{"compound": "the gas-phase reaction MoHF5 → MoF5 + H", "method": "ωB97M(2)//PBE0-D3(BJ)", "remark": "not checked against measurements", "DH_298 (bond dissociation enthalpy) [kJ/mol]": 117.9}